Computed values

α-NiMoO4 (space group C2/m), Ta substituting for Ni (site 1 of 2), 1 in 4 by OFR2 (remark: doubtful: the moment doesn't fit the electron count, so bands are partly filled on this k-mesh) → total magnetic moment per cell 4.734 μB, largest atomic spin magnetic moment 1.519 μB
Y₅Ni₂Sn intermetallic (space group Fmmm), neutral Sn-on-Ni antisite defect (Sn_Ni), supercell size: 32 atoms, reference: pure elements by r2SCAN → energy of formation -1.1 eV
Co₂Al₃ intermetallic (space group R3̄m), (101̄1) surface plane, film thickness 7.1 Å by HSE06 → DOS within ~0.2 eV of E_F 0.301 states/eV per atom, near-E_F spin polarization -4.68 %, largest atomic spin magnetic moment 1.903 μB
LaNiBi (space group F-43m) by BLYP → polycrystalline shear modulus in the Voigt-Reuss-Hill approximation 29.20 GPa, Hill-averaged Young's modulus 75.34 GPa, elastic tensor component C11 126.9 GPa, elastic tensor component C12 26.23 GPa, elastic tensor component C44 19.95 GPa, polycrystalline Poisson's ratio ν (Hill average) 0.290
NbCrTe₅ (niobium chromium telluride) (space group P2₁/m), (001) surface plane, film thickness 20.1 Å by HSE06 → work function 4.6 eV
Nb2AsP (space group Pc), Ti substituting for Nb (next to 1 As and 5 P), 1 in 16 by r2SCAN (remark: doubtful: it includes the strain energy of another functional's geometry) → substitutional energy 0.1 eV
Sc5Co2 (space group C2/c), (110) surface, 10.8 Å film by PBEsol → work function 3.2 eV
(110) Sc₈C₂N₃ surface (space group C2/m), film thickness 11.0 Å by PBEsol → surface energy per unit area 1.7 J/m^2
TiTaMoRu (space group F-43m), Hf substituting for Mo, 1 in 8 by HSEsol → DOS within ~0.4 eV of E_F 0.470 states/eV per atom
RbTlS (rubidium thallium sulfide) (space group C2/m), (110) surface plane, film thickness 16.8 Å by MS1 → calculated E_gap 1.5 eV
(100) Cd₂ZnSeTe₂ surface (space group Cmc2₁), film thickness 6.6 Å by HSE06 → calculated direct band gap 2.507 eV
Ca4Bi2AsPO12 (space group Cm) by HSE06 (remark: doubtful: it includes the strain energy of another functional's geometry) → energy relative to the composition-weighted average of Ca₂BiAsO₆ and Ca₂BiPO₆ in their Cmc21 forms 0.727 meV atom⁻¹
8H-ZnS (space group P63mc) by r2SCAN → calculated maximum bandgap in the neighbourhood of the Fermi energy 2.721 eV, calculated E_LUMO − E_HOMO 2.721 eV [measured: band gap = 3.83 eV (8H)]
Ga3AlBAs5 (space group Imm2), (100) surface, 7.7 Å film by PBEsol → surface energy per unit area 0.7 J/m^2
Y₂FeZnC (yttrium iron zinc carbide) (space group P4/mmm), neutral Y-on-Zn antisite defect (Y_Zn), supercell size: 30 atoms, reference: pure elements by LDA (remark: doubtful: it includes the strain energy of another functional's geometry) → energy of formation 1.6 eV
YIrSi₃ (yttrium iridium silicide) (space group I4mm), As substitutional on Si (As_Si) (5-fold site), 1 in every 15 substituted by PBEsol → DOS within ~0.4 eV of E_F 0.309 states/eV per atom
Sc3Ru2Ni (space group P4/mmm), Mn substituting for Ni, 1 in 4 by PBEsol → substitutional energy 1.5 eV
Cu₂CdAlTe₄ (copper cadmium aluminum telluride) (space group Fmm2) by PET-OMat-S (machine-learned potential) → volume per atom 29 Å3/atom
K₂VBr₆ (potassium vanadium bromide) (space group C2/m) by LDA → DOS within ~0.2 eV of E_F 0.747 states/eV per atom, near-E_F spin polarization 100 %, largest atomic spin magnetic moment 1.215 μB
Ti₂CrMoC₄ (titanium chromium molybdenum carbide) (space group P1̄), neutral Ti monovacancy (V_Ti), simulation box of 32 atoms by r2SCAN → avg. 1NN radial relaxation around the defect (+ outward, − inward) 0.037 Å, maximum atomic displacement in the host lattice 0.156 Å
YAgAl4Ge2 (space group R-3m), (11-20) surface, 10.5 Å film by PBEsol → work function 4.3 eV
Ag₄SSe (space group P4mm), Cu substitutional on Ag (Cu_Ag), 1 in every 16 substituted by PBEsol → calculated E_LUMO − E_HOMO 0.172 eV
BaCaZn (space group P4/nmm), (101) surface, 11.1 Å film by r2SCAN (remark: doubtful) → DOS within ~0.2 eV of E_F 1.117 states/eV per atom
CoCu₅Sn₆ intermetallic (space group R3̄), (112̄0) surface plane, film thickness 3.5 Å by HSE06 → calculated E_gap 0.0 eV